## Ni20Nb3B6 (Fm-3m, cubic)
r²SCAN results
σ_abs/V for a small spherical nanoparticle in water at λ = 400–700 nm: 12 μm²/μm³
σ_abs/V for a small spherical nanoparticle in water at λ = 700–1350 nm: 3.5 μm²/μm³

## Y2NbRu5Si2 (P4/mbm)
r²SCAN results
average interband ε₂ between 800 and 2500 nm: 19

## V2ZrSe4 (Cm, monoclinic)
r²SCAN results
band-gap shift per unit pressure: -19.0 meV/GPa
calculated change in band gap per unit volumetric strain: 1.22 eV
calculated logarithmic volume derivative of the minimum direct bandgap: 0.91 eV
d ln M/d ln V: 0.44
hydrostatic bulk modulus: 64.5 GPa

## Sn2AgSr2 (C2/m, monoclinic)
r²SCAN results
C46: 3.0 GPa

## AuFeBr4 (P-42c, tetragonal)
r2SCAN+U+rVV10 results
Fe–Br nearest-neighbor distance: 2.37 Å
Au–Br nearest-neighbor distance: 2.62 Å

## IrCsTe2 (R3m, rhombohedral)
HSE results
calculated min. direct gap: 1.79 eV
calculated band gap including spin-orbit coupling: 1.40 eV
calculated spin-orbit-corrected direct band-gap energy: 1.58 eV

## AmCm4O10 (R-3m, rhombohedral)
r²SCAN results
heat of formation: -3.1 eV/atom

## Zr2Ir3Ge (R-3m)
r²SCAN results
DOS at E_F: 0.46 per eV per atom

## Au2AgLa3 (P4/mmm, tetragonal)
r²SCAN results
average QTAIM atomic volume of La: 23.4 Å^3
average QTAIM atomic volume of Ag: 30.1 Å^3
average QTAIM atomic volume of Au: 31.2 Å^3

## Ba2AgIn3Ge4 (P-4m2)
r²SCAN results
5p orbital population per In atom (occupied states): 2.1
DOS-weighted average of E − E_F over occupied In 5p states: -4.20 eV
4s orbital population per Ge atom (occupied states): 1.5
DOS-weighted average of E − E_F over occupied Ge 4s states: -8.40 eV
4p orbital population per Ge atom (occupied states): 3.1
DOS-weighted average of E − E_F over occupied Ge 4p states: -2.81 eV

## CuRh14Mg (P4/mmm, tetragonal)
r²SCAN results
magnetic polarization J: 0.037 T
spin polarization ratio at the Fermi level: -6 %

## Si2Te2I (P-1, triclinic)
r2SCAN with spin–orbit coupling results
valence-band spin-splitting energy: 0.00 meV
linear-in-k valence-band spin-splitting parameter: 0.00 eV Å
conduction band spin-splitting energy: 0.00 meV
spin-splitting parameter α of the conduction band: 0.00 eV Å

## AgCu3 (C2/m, monoclinic)
r²SCAN results
σ_abs/V for a small spherical nanoparticle in water at λ = 400–700 nm: 31 μm²/μm³
σ_abs/V for a small spherical nanoparticle in water at λ = 700–1350 nm: 0.76 μm²/μm³

## ZnHf2B2 (Cmmm, orthorhombic)
r²SCAN results
unscreened Drude plasma energy: 4.04 eV
minimum Drude plasma frequency over polarization directions: 3.70 eV
lowest plasmon excitation energy: 20.14 eV
opaque-surface solar absorptance α_sol: 51 %
T_lum (film thickness 10 nm): 27 %
spectral width of the hyperbolic regime: 0.00 eV

## Rb3CdMn2Cl9 (P-3m1)
HSE results
calculated electronic band gap: 4.2 eV

## WFeNdNaO6 (P21, monoclinic)
r2SCAN+U results
C46: 2.1 GPa

## SrCo2P2O8 (P-1, triclinic)
r2SCAN+U shifted to the HSE06 gap results
energy at which direct absorption first reaches 1 per micrometre: 4.77 eV
calculated onset energy in excess of the band gap E_g: 0.27 eV
energy at which direct absorption first reaches 10 per micrometre: 6.07 eV
direct absorption coefficient at 589 nm: 0.00 per μm
ideal PCE at 0.5 μm absorber thickness (direct transitions only): 0.0 %

## AuSr2Ge (P21/m, monoclinic)
r²SCAN results
interband ε_2 at 0.5 eV: 11
interband ε_2 at 0.75 eV: 10
interband ε_2 at 1 eV: 15
interband ε_2 at 1.25 eV: 13
interband ε_2 at 1.5 eV: 21
interband ε_2 at 2 eV: 14

## Pb2SrBaI8 (P2/m, monoclinic)
r2SCAN+rVV10 results
heat of formation: -1.3 eV/atom

## CaTaBO5 (C2/c)
r²SCAN results
average QTAIM atomic volume of Ca: 11.8 Å^3
average QTAIM atomic volume of Ta: 8.8 Å^3
average QTAIM atomic volume of B: 1.3 Å^3
average QTAIM atomic volume of O: 13.3 Å^3

## AgSn2GeAs4 (I-42m)
r2SCAN+rVV10 results
interband ε_2 at 3 eV: 12
interband ε_2 at 5 eV: 10

## BiLuO3 (Pnma, orthorhombic)
GW (G0W0 from r2SCAN) results
calculated electronic band gap: 4.4 eV

## Zn2MgBa (Pnma, orthorhombic)
r²SCAN results
spectral width of the hyperbolic regime: 0.00 eV
average interband ε₂ between 800 and 2500 nm: 44

## Sn3La6N2 (I4/mmm, tetragonal)
r²SCAN results
heat of formation: -1.2 eV/atom